First-principles data

crystal; symmetry; functional; bulk resistivity times mean free path along the axis where the product is largest [×10⁻¹⁶ Ω m²]; transport spin polarisation [%]
hexagonal scandium iridium phosphide (Sc6IrP2); P-62m; r2SCAN; 62.0; 34